First-principles data

## manganese aluminium boride MAB phase, (100) facet, 8.7 Å thick
PBE results
mean distance to the nearest neighbour: 2.009 Å
distance between the film's outermost nuclei: 7.384 Å
shortest distance between two atoms: 1.743 Å